Relaxed structures from a DFT study of Si on Sb's site at the Ga core of the 30° Shockley partial in GaSb (F-43m)

They can include metastable forms and reference structures, such as a clean host or a free molecule. Learned potentials proposed many of the starting structures, and made any amorphous part.

The defect in the dipole's cell (Ga288Sb287Si, charge +1), relaxed in r2SCAN:
576
Lattice="23.1983 -21.2788 1.0439 21.9976 21.2788 -0.9209 0 0 17.3492" pbc="T T T"
Sb 13.514 10.178 -0.384
Ga 31.076 11.06 -0.302
Sb 18.605 6.637 -0.192
Sb 26.132 6.621 -0.151
Ga 21.115 7.512 -0.156
Ga 28.624 7.507 -0.212
Sb 21.085 10.167 -0.175
Sb 28.591 10.157 -0.221
Ga 16.04 11.05 -0.25
Ga 23.591 11.047 -0.168
Sb 16.065 13.715 -0.227
Ga 26.09 14.587 -0.163
Sb 23.714 3.083 -0.063
Ga 18.674 3.984 -0.118
Ga 26.206 3.968 -0.086
Sb 23.59 13.703 -0.135
Ga 18.587 14.593 -0.149
Sb 26.117 17.243 -0.088
Sb 18.649 17.254 -0.064
Ga 21.173 18.152 -0.033
Sb 21.356 -0.449 0.087
Ga 16.463 0.449 0.066
Ga 23.85 0.431 0.078
Ga 31.557 0.405 0.149
Ga 21.503 -3.1 0.201
Sb 14.02 -0.483 0.154
Ga 14.038 -3.145 0.306
Ga 29.078 -3.093 0.292
Sb 31.691 -7.506 0.438
Ga 11.609 -6.826 0.502
Ga 34.2 -6.558 0.547
Sb 11.627 -4.213 0.509
Sb 34.2 -3.867 0.457
Sb 9.079 -7.586 0.646
Ga 6.605 -3.131 0.772
Ga 36.762 -3.108 0.875
Sb 6.644 -0.454 0.932
Ga 4.207 0.48 1.041
Sb 44.572 -0.458 1.182
Sb 37.011 -0.441 1.221
Ga 42.093 0.451 1.243
Sb 4.565 3.12 1.301
Ga 7.122 3.986 1.374
Sb 7.179 6.648 1.479
Ga 37.352 4.076 1.57
Sb 37.36 6.709 1.637
Ga 9.716 7.496 1.695
Ga 34.683 0.618 1.812
Sb 12.361 3.043 1.833
Sb 34.863 3.23 1.795
Ga 32.365 7.553 1.816
Sb 32.347 10.194 1.839
Ga 12.252 11.092 1.757
Sb 14.811 6.634 1.867
Sb 29.888 6.638 1.948
Sb 17.309 10.175 1.934
Sb 10.364 -0.674 2.003
Ga 14.868 3.974 1.954
Ga 29.948 3.988 1.993
Sb 22.375 6.625 2.022
Ga 17.329 7.516 1.96
Ga 24.875 7.505 2.014
Sb 24.841 10.158 1.997
Ga 27.339 11.036 1.956
Ga 19.825 11.051 1.99
Sb 19.837 13.71 2.022
Sb 27.33 13.687 1.985
Ga 22.348 14.594 2.044
Sb 19.945 3.091 2.075
Sb 27.473 3.078 2.083
Ga 22.446 3.971 2.089
Sb 22.398 17.252 2.127
Ga 24.905 18.15 2.108
Sb 25.161 -0.453 2.237
Ga 27.665 0.423 2.208
Ga 22.772 -17.261 2.341
Sb 17.616 -0.449 2.294
Si 32.607 -0.449 2.253
Ga 12.735 0.436 2.266
Ga 20.104 0.443 2.251
Sb 20.264 -18.163 2.367
Sb 22.836 -14.605 2.424
Ga 25.349 -13.719 2.439
Ga 22.836 -6.637 2.443
Sb 22.779 -3.984 2.377
Ga 17.757 -3.102 2.399
Ga 25.283 -3.105 2.385
Ga 17.859 -13.7 2.481
Sb 17.857 -11.052 2.515
Sb 25.376 -11.059 2.473
Ga 20.357 -10.171 2.47
Ga 27.892 -10.175 2.522
Sb 20.334 -7.519 2.456
Sb 27.894 -7.512 2.498
Ga 15.316 -6.66 2.536
Sb 15.275 -4.007 2.484
Sb 30.4 -3.951 2.485
Ga 32.868 -2.865 2.513
Ga 30.412 -6.616 2.579
Ga 10.335 -3.263 2.615
Sb 32.939 -11.103 2.689
Ga 12.85 -10.217 2.659
Sb 12.836 -7.577 2.694
Sb 35.466 -7.505 2.745
Ga 7.824 -6.714 2.828
Sb 7.84 -4.072 2.886
Ga 37.998 -6.663 2.972
Ga 8.106 0.451 2.991
Sb 38.042 -3.996 3.052
Ga 40.585 -3.129 3.15
Sb 3.043 -0.461 3.215
Ga 0.57 0.456 3.275
Sb 40.782 -0.458 3.374
Ga 38.318 0.498 3.408
Sb 8.432 3.066 3.529
Sb 38.532 3.145 3.715
Ga 36.121 7.558 3.836
Ga 11 3.881 3.925
Sb 10.995 6.571 3.896
Ga 33.575 4.098 3.965
Sb 33.616 6.725 3.983
Ga 13.515 7.497 4.009
Sb 13.514 10.177 3.954
Ga 31.091 11.057 4.024
Sb 18.599 6.629 4.145
Ga 28.631 7.516 4.122
Sb 28.598 10.166 4.114
Ga 16.036 11.059 4.088
Sb 16.053 13.728 4.113
Ga 31.427 0.424 4.185
Sb 16.154 3.089 4.166
Sb 31.17 3.082 4.171
Ga 18.668 3.973 4.222
Ga 26.208 3.97 4.238
Sb 26.14 6.624 4.18
Ga 21.11 7.508 4.182
Sb 21.086 10.165 4.16
Ga 23.592 11.048 4.169
Sb 23.601 13.706 4.199
Ga 18.577 14.597 4.189
Ga 26.106 14.593 4.171
Sb 26.154 17.252 4.245
Sb 23.718 3.085 4.267
Sb 18.629 17.259 4.275
Ga 21.151 18.152 4.305
Sb 21.402 -0.451 4.406
Sb 28.922 -0.45 4.41
Ga 16.298 0.445 4.433
Ga 23.889 0.435 4.386
Sb 23.999 -18.161 4.502
Ga 26.522 -17.26 4.521
Ga 21.514 -3.103 4.534
Sb 13.796 -0.477 4.547
Ga 19.042 -17.257 4.556
Sb 19.084 -14.602 4.637
Sb 26.595 -14.605 4.611
Ga 21.589 -13.716 4.601
Sb 21.603 -11.06 4.636
Ga 24.112 -10.177 4.637
Sb 24.097 -7.521 4.62
Ga 19.078 -6.643 4.626
Ga 26.609 -6.644 4.65
Sb 19.022 -3.991 4.565
Sb 26.56 -3.987 4.576
Ga 14.012 -3.126 4.646
Ga 29.073 -3.103 4.609
Ga 29.12 -13.726 4.68
Sb 29.155 -11.062 4.705
Ga 16.607 -10.182 4.697
Sb 16.584 -7.533 4.689
Sb 34.198 -3.875 4.744
Sb 14.119 -11.088 4.791
Ga 31.68 -10.184 4.83
Sb 31.691 -7.506 4.776
Ga 11.547 -6.65 4.847
Ga 34.205 -6.566 4.872
Sb 11.524 -3.98 4.861
Sb 9.072 -7.575 4.979
Ga 6.666 -3.145 5.102
Ga 36.75 -3.126 5.222
Sb 6.911 -0.479 5.208
Ga 4.411 0.452 5.332
Sb 44.474 -0.456 5.527
Sb 37.078 -0.462 5.578
Ga 41.989 0.456 5.595
Sb 4.594 3.109 5.627
Ga 7.138 3.979 5.692
Sb 7.191 6.643 5.803
Ga 37.362 4.087 5.929
Sb 37.364 6.719 5.994
Ga 9.723 7.496 6.025
Ga 34.819 0.708 6.102
Sb 34.852 3.301 6.147
Ga 12.252 11.096 6.092
Sb 12.324 3.024 6.191
Sb 14.8 6.617 6.209
Ga 32.356 7.56 6.176
Sb 32.343 10.199 6.179
Ga 14.85 3.95 6.299
Ga 29.925 3.984 6.337
Sb 29.881 6.636 6.285
Ga 17.321 7.505 6.297
Ga 24.878 7.502 6.347
Sb 17.307 10.168 6.266
Sb 24.841 10.154 6.333
Ga 19.824 11.047 6.324
Ga 27.338 11.031 6.294
Sb 27.325 13.681 6.329
Sb 19.952 3.09 6.409
Sb 27.451 3.084 6.421
Ga 22.452 3.971 6.423
Sb 22.378 6.624 6.356
Sb 19.84 13.707 6.351
Ga 22.351 14.594 6.373
Sb 22.404 17.253 6.449
Ga 24.913 18.156 6.429
Sb 32.554 -0.463 6.542
Ga 20.131 0.442 6.547
Ga 27.615 0.432 6.546
Sb 17.65 -0.454 6.565
Sb 25.127 -0.458 6.578
Sb 20.244 -18.163 6.713
Ga 22.757 -17.262 6.681
Sb 22.773 -3.986 6.718
Ga 17.76 -3.107 6.722
Ga 25.276 -3.109 6.722
Sb 22.825 -14.607 6.764
Ga 17.863 -13.695 6.825
Ga 25.338 -13.718 6.778
Sb 25.368 -11.061 6.81
Ga 20.357 -10.17 6.812
Sb 20.331 -7.519 6.8
Sb 27.881 -7.525 6.837
Ga 22.833 -6.64 6.783
Sb 15.278 -4.011 6.802
Sb 30.364 -3.979 6.827
Ga 12.573 0.42 6.767
Sb 17.857 -11.049 6.859
Ga 27.885 -10.185 6.862
Ga 15.322 -6.664 6.86
Ga 30.399 -6.643 6.921
Ga 32.897 -3.103 6.897
Sb 32.941 -11.103 7.025
Ga 12.849 -10.223 6.959
Sb 12.839 -7.584 6.957
Sb 35.463 -7.5 7.082
Ga 10.307 -3.259 7.14
Ga 7.819 -6.726 7.171
Ga 37.991 -6.65 7.32
Sb 7.818 -4.087 7.259
Sb 38.028 -3.979 7.414
Ga 40.574 -3.12 7.495
Sb 3.087 -0.452 7.467
Ga 0.607 0.457 7.54
Ga 7.939 0.477 7.495
Sb 10.292 -0.668 7.752
Sb 40.725 -0.451 7.755
Ga 38.237 0.495 7.882
Sb 8.394 3.089 7.884
Sb 38.511 3.146 8.084
Sb 10.985 6.579 8.238
Ga 36.107 7.581 8.188
Ga 10.979 3.893 8.274
Sb 33.611 6.711 8.332
Ga 13.509 7.5 8.346
Sb 13.514 10.178 8.288
Ga 33.593 4.073 8.378
Ga 16.039 11.052 8.421
Ga 31.077 11.058 8.36
Sb 16.065 13.719 8.441
Sb 16.174 3.086 8.502
Sb 31.154 3.12 8.521
Sb 18.607 6.635 8.481
Sb 26.132 6.621 8.52
Ga 21.117 7.51 8.518
Ga 28.624 7.503 8.465
Sb 21.086 10.166 8.497
Sb 28.592 10.153 8.452
Ga 23.592 11.045 8.506
Sb 23.591 13.702 8.536
Ga 18.588 14.594 8.519
Ga 26.091 14.585 8.509
Sb 23.711 3.082 8.608
Ga 18.677 3.982 8.556
Ga 26.201 3.969 8.588
Sb 26.117 17.242 8.583
Sb 18.649 17.254 8.599
Ga 21.173 18.154 8.633
Sb 28.846 -0.463 8.744
Ga 16.469 0.449 8.741
Ga 23.853 0.43 8.733
Ga 31.301 0.479 8.691
Sb 24.007 -18.162 8.827
Ga 26.53 -17.265 8.844
Sb 14.023 -0.483 8.829
Sb 21.358 -0.449 8.752
Ga 19.023 -17.26 8.904
Sb 26.598 -14.609 8.938
Ga 21.584 -13.72 8.943
Sb 19.008 -3.985 8.904
Sb 26.549 -3.994 8.914
Ga 21.504 -3.101 8.873
Sb 19.08 -14.605 8.981
Ga 29.126 -13.74 9.011
Sb 21.602 -11.064 8.975
Sb 29.155 -11.073 9.041
Ga 16.596 -10.177 9.038
Ga 24.109 -10.182 8.977
Sb 16.57 -7.527 9.03
Sb 24.094 -7.527 8.959
Ga 26.604 -6.65 8.989
Ga 19.066 -6.638 8.966
Ga 14.039 -3.145 8.98
Ga 29.059 -3.114 8.962
Sb 14.096 -11.052 9.133
Sb 31.687 -7.515 9.119
Sb 34.227 -3.905 9.145
Ga 31.679 -10.192 9.168
Ga 11.61 -6.827 9.175
Ga 34.207 -6.59 9.224
Sb 11.628 -4.214 9.183
Sb 9.08 -7.588 9.312
Ga 6.606 -3.132 9.444
Ga 36.77 -3.041 9.589
Sb 6.644 -0.455 9.6
Ga 4.207 0.479 9.706
Sb 44.571 -0.456 9.831
Ga 42.093 0.452 9.889
Sb 36.902 -0.386 10.033
Sb 4.566 3.119 9.973
Ga 7.122 3.985 10.047
Sb 7.179 6.646 10.153
Ga 37.31 4.07 10.294
Sb 37.355 6.705 10.331
Ga 9.716 7.494 10.37
Ga 12.255 11.086 10.434
Sb 12.362 3.043 10.508
Sb 34.829 3.229 10.526
Sb 14.811 6.635 10.541
Ga 32.345 7.588 10.503
Sb 32.338 10.22 10.513
Ga 14.869 3.975 10.628
Sb 29.881 6.639 10.631
Ga 17.33 7.514 10.632
Sb 17.31 10.174 10.603
Ga 27.341 11.033 10.632
Sb 10.364 -0.675 10.678
Ga 29.934 3.986 10.719
Sb 22.377 6.623 10.697
Ga 24.878 7.503 10.691
Sb 24.842 10.156 10.672
Ga 19.826 11.051 10.662
Sb 19.838 13.71 10.692
Sb 27.33 13.685 10.66
Ga 22.349 14.594 10.715
Sb 19.949 3.091 10.751
Sb 27.457 3.086 10.766
Ga 22.45 3.969 10.767
Sb 22.398 17.252 10.795
Ga 24.905 18.15 10.779
Sb 25.119 -0.459 10.917
Sb 32.502 -0.443 10.88
Ga 12.735 0.435 10.94
Ga 20.117 0.443 10.927
Ga 27.598 0.434 10.903
Sb 20.261 -18.165 11.043
Ga 22.767 -17.264 11.012
Sb 17.625 -0.448 10.969
Sb 22.833 -14.61 11.098
Ga 25.345 -13.726 11.113
Sb 25.368 -11.068 11.148
Ga 20.354 -10.172 11.146
Sb 20.33 -7.521 11.132
Ga 22.831 -6.641 11.119
Sb 22.771 -3.988 11.053
Ga 17.76 -3.101 11.073
Ga 25.274 -3.111 11.064
Ga 17.851 -13.699 11.165
Sb 17.855 -11.052 11.193
Ga 27.883 -10.191 11.197
Sb 27.874 -7.533 11.175
Ga 15.317 -6.657 11.211
Sb 15.277 -4.004 11.158
Sb 30.345 -3.99 11.173
Ga 32.85 -3.067 11.229
Ga 12.848 -10.211 11.338
Ga 30.389 -6.65 11.26
Ga 10.335 -3.264 11.288
Ga 34.796 0.71 11.349
Sb 32.94 -11.105 11.366
Sb 12.836 -7.572 11.369
Sb 35.476 -7.514 11.425
Ga 7.824 -6.716 11.499
Ga 38.007 -6.662 11.645
Sb 7.839 -4.073 11.558
Sb 38.066 -3.998 11.724
Ga 8.102 0.45 11.665
Ga 40.612 -3.13 11.823
Sb 3.046 -0.461 11.878
Ga 0.575 0.457 11.932
Sb 40.879 -0.472 12.045
Ga 38.417 0.406 12.114
Sb 8.431 3.064 12.203
Sb 38.542 3.092 12.391
Ga 36.109 7.572 12.519
Ga 10.999 3.88 12.6
Sb 10.994 6.57 12.571
Sb 13.515 10.176 12.632
Ga 33.621 4.178 12.685
Sb 33.591 6.784 12.667
Ga 13.514 7.496 12.685
Ga 31.086 11.067 12.705
Sb 16.155 3.09 12.841
Sb 18.6 6.63 12.82
Ga 28.633 7.512 12.811
Sb 21.085 10.166 12.835
Sb 28.598 10.165 12.795
Ga 23.593 11.049 12.844
Ga 16.039 11.052 12.76
Sb 16.061 13.717 12.782
Ga 26.105 14.593 12.845
Sb 31.211 3.09 12.861
Ga 18.67 3.974 12.898
Ga 26.208 3.97 12.932
Sb 26.14 6.624 12.861
Ga 21.112 7.509 12.857
Sb 23.6 13.707 12.873
Ga 18.584 14.59 12.864
Sb 18.643 17.249 12.949
Sb 26.151 17.253 12.919
Sb 23.718 3.085 12.95
Ga 21.161 18.149 12.979
Sb 28.819 -0.458 13.109
Sb 21.404 -0.449 13.093
Ga 16.302 0.445 13.106
Ga 23.892 0.436 13.088
Ga 31.288 0.413 13.076
Sb 24 -18.161 13.172
Ga 19.024 -17.263 13.23
Ga 26.522 -17.262 13.193
Sb 19.023 -3.989 13.241
Ga 21.515 -3.101 13.213
Sb 13.798 -0.475 13.221
Sb 19.087 -14.608 13.311
Sb 26.596 -14.606 13.285
Ga 21.588 -13.719 13.276
Sb 21.602 -11.063 13.312
Ga 24.108 -10.181 13.313
Sb 24.09 -7.526 13.297
Ga 26.6 -6.651 13.329
Ga 19.08 -6.64 13.303
Sb 26.546 -3.997 13.256
Ga 14.012 -3.124 13.321
Ga 29.052 -3.105 13.309
Ga 29.12 -13.727 13.355
Sb 29.156 -11.063 13.38
Ga 16.608 -10.174 13.373
Sb 16.586 -7.527 13.365
Sb 14.121 -11.077 13.469
Ga 31.682 -10.184 13.506
Sb 31.696 -7.507 13.453
Ga 11.546 -6.646 13.523
Sb 11.523 -3.978 13.535
Sb 34.242 -3.885 13.454
Ga 34.215 -6.572 13.55
Sb 9.07 -7.567 13.656
Ga 6.664 -3.147 13.777
Ga 36.814 -3.094 13.893
Sb 6.905 -0.48 13.883
Ga 34.887 0.694 13.877
Ga 4.402 0.451 14.007
Sb 44.522 -0.462 14.202
Sb 37.19 -0.467 14.293
Ga 42.056 0.454 14.263
Sb 4.591 3.109 14.302
Ga 7.136 3.978 14.367
Sb 7.19 6.643 14.479
Ga 37.345 4.075 14.571
Sb 37.37 6.709 14.657
Ga 9.723 7.495 14.7
Sb 34.883 3.202 14.761
Ga 12.252 11.1 14.771
Sb 12.322 3.024 14.865
Sb 14.799 6.616 14.885
Ga 32.345 7.586 14.861
Sb 17.307 10.167 14.942
Sb 32.338 10.219 14.865
Ga 14.849 3.95 14.973
Ga 29.953 3.962 15.022
Sb 22.377 6.625 15.033
Sb 29.886 6.624 14.973
Ga 17.321 7.505 14.972
Ga 24.877 7.503 15.026
Sb 24.84 10.156 15.01
Ga 19.824 11.046 15
Ga 27.337 11.035 14.971
Sb 19.841 13.706 15.03
Sb 27.323 13.684 15.005
Sb 19.951 3.092 15.087
Sb 27.467 3.082 15.107
Ga 22.451 3.972 15.104
Ga 22.352 14.594 15.05
Sb 22.405 17.252 15.129
Ga 24.913 18.156 15.107
Sb 17.649 -0.453 15.242
Sb 32.762 -0.361 15.188
Ga 20.13 0.443 15.23
Sb 25.135 -0.454 15.289
Ga 27.627 0.432 15.288
Sb 20.256 -18.162 15.378
Ga 22.763 -17.26 15.353
Sb 22.832 -14.605 15.437
Sb 22.774 -3.985 15.396
Ga 17.76 -3.105 15.398
Ga 25.276 -3.107 15.406
Ga 12.571 0.42 15.44
Ga 17.862 -13.694 15.493
Ga 25.343 -13.714 15.452
Sb 25.372 -11.057 15.485
Sb 17.86 -11.048 15.532
Ga 20.358 -10.168 15.486
Ga 27.89 -10.177 15.537
Sb 20.332 -7.517 15.476
Sb 27.89 -7.516 15.51
Ga 15.322 -6.661 15.535
Ga 22.834 -6.638 15.461
Sb 15.278 -4.009 15.478
Sb 30.384 -3.955 15.503
Ga 32.899 -3.006 15.539
Ga 12.848 -10.215 15.635
Sb 12.839 -7.577 15.633
Ga 30.408 -6.62 15.59
Sb 32.942 -11.103 15.7
Sb 35.466 -7.496 15.766
Ga 10.305 -3.259 15.815
Ga 7.817 -6.725 15.852
Sb 7.816 -4.086 15.936
Ga 38.003 -6.669 15.99
Sb 38.057 -4.008 16.073
Ga 40.596 -3.129 16.17
Sb 3.09 -0.452 16.153
Ga 0.612 0.457 16.233
Ga 7.934 0.476 16.171
Sb 10.289 -0.667 16.426
Sb 40.82 -0.465 16.424
Ga 38.367 0.491 16.478
Sb 8.392 3.088 16.559
Sb 38.537 3.143 16.717
Ga 36.111 7.582 16.84
Ga 10.977 3.892 16.949
Sb 10.984 6.578 16.913
Ga 33.616 4.043 16.955
Sb 33.626 6.689 16.981
Ga 13.508 7.499 17.021
Sb 16.172 3.086 17.177
Sb 31.198 3.055 17.197
Sb 28.999 -0.441 17.429
Sb 24.008 -18.16 17.504
Ga 26.531 -17.263 17.521
Ga 19.039 -17.255 17.569
Sb 19.089 -14.601 17.647
Sb 26.6 -14.607 17.614
Ga 21.591 -13.715 17.615
Sb 21.609 -11.059 17.649
Sb 24.104 -7.519 17.634
Ga 19.066 -6.638 17.641
Sb 19.008 -3.984 17.58
Sb 26.567 -3.982 17.588
Ga 29.127 -13.736 17.686
Sb 29.158 -11.068 17.715
Ga 16.598 -10.177 17.709
Ga 24.115 -10.175 17.652
Sb 16.57 -7.527 17.705
Ga 26.615 -6.637 17.663
Sb 14.098 -11.052 17.803
Ga 31.681 -10.185 17.84
